HISS run on ordered ZnSe₀.₂₅Te₀.₇₅ (No. 123) finished: volume = 22.4 Å³ per atom